Formula, Space group, System, Theory, Remark, Calculated band gap Eg [eV], lab value
Ru₂NiPtGeSi₃, No. 6, periodic 2/2 multilayer, revPBE, -, 0.0, -
Na₆ZnSn₂, No. 12, -, PBE, -, 0.0, -
InTe, -, "2D sheet, bilayer, 180° twist, Te on top of In", HSE03, -, 1.4, -
NbNBr, -, "2D sheet, 2L, parallel, top-layer Br over bottom-layer N", LDA, -, 0.0, -
Bi₂O₂Te, No. 139, -, SCAN, -, 0.0, -
fcc Pd, -, -, LDA (VWN), -, 0.0, "band gap = 0 eV (a metal, no gap)"
InGaAl₂N₄, No. 156, periodic 2/2 multilayer, PBE0@PBE, -, 2.8, -
Ti₂TaVMo₂, No. 51, periodic 2/2 multilayer, PBE, -, 0.0, -
Sn₄TeSSe₂, No. 123, periodic 1/1 multilayer, PBEsol, -, 0.0, -
HfSn₃Se₄S₄, No. 160, periodic 1/1 multilayer, PBE, -, 0.3, -
LaGe₂, No. 191, -, PBEsol, -, 0.0, "LaGe2 (ThSi2 type (tI12), I41/amd): band gap = 0 eV (a metal, no gap)"
MoS₂, -, 2D sheet, rSCAN, -, 1.9, -
FeB, No. 63, -, PBE, -, 0.0, "FeB (Pnma): band gap = 0 eV (a metal, no gap)"
Sc₂AlN₃, No. 139, -, LDA (VWN), doubtful: the gap is so narrow that the bands may be crossed or inverted, 0.1, -
Cs₂SnBr₃Cl₃, No. 160, periodic 1/1 multilayer, WC, -, 1.9, -
Y₄AlInN₆, No. 59, periodic 2/2 multilayer, PBE0@PBE, -, 2.8, -
alpha-BeCl2, Ibam, -, LDA, -, 6.1, -
AlGaN₂, No. 31, periodic 4/4 multilayer, HSE06@PBE, -, 3.6, -
InS, -, "2D sheet, bilayer, 180° twist, S on top of S", PBE0@PBE, -, 3.0, -
Ga₂AlAs₃, No. 156, -, GW (G0W0 from PBEsol), -, 1.4, -
MnBi₂Te₄, -, "2D sheet, bilayer, 180° twist, Te on top of Te", HSE03, -, 1.2, -
MnCrRhCo, P4/mmm, 2 + 2 superlattice, PBEsol, -, 0.0, -
ScIn₂GaN₄, No. 166, -, r2SCANh, -, 2.4, -
PtS₂, -, "2D sheet, bilayer, parallel stacking, S over S", PBE+D3(BJ), -, 1.4, -
ferroelectric LiTaO3, R3c, -, HSE06@PBE, -, 5.7, band gap = 4.7 eV
LaScAl₂O₆, No. 123, periodic 1/1 multilayer, HSEsol, -, 3.4, -
InScN₂, No. 156, -, GW (G0W0 from PBEsol), -, 2.2, -
ZnHgS₂, No. 156, -, HSE03, -, 1.3, -
KNaLi₂Cl₂I₂, No. 160, periodic 2/2 multilayer, PBE, -, 3.4, -
H₂Cd₂O₂BrCl, No. 156, periodic 1/1 multilayer, PBE, -, 1.7, -
PtSe₂, -, "2D sheet, two monolayers stacked with a 180° twist, selenium above deeper-lying selenium", HSE06@PBE, -, 0.8, -
TaNbCN, P3m1, 4 + 4 superlattice, PBEsol, -, 0.0, -